First-principles data

IrAsI, free-standing 2D crystal
functional: GGA-PBEsol
remark: doubtful
work function: 4.2 eV

SnIn2Se4, sheet
functional: GGA-PBE
remark: doubtful
work function: 5.1 eV

MoZrSe₂Te₂, free-standing 2D crystal
functional: MS2
remark: doubtful
work function: 5.2 eV

HfNbS₄, free-standing 2D crystal, both in-plane lattice constants changed by -1%
functional: r²SCAN
work function: 5.5 eV

Zr₂TaNbS₄Se₄, free-standing 2D crystal
functional: LDA
remark: doubtful
work function: 5.5 eV

AlVSe₄, free-standing 2D crystal
functional: r²SCAN
work function: 5.6 eV

HfPtS₂Te₂, free-standing 2D crystal
functional: GGA-PBE
work function: 4.6 eV

LuTe₃, free-standing 2D crystal
functional: GGA-PBE
work function: 4.8 eV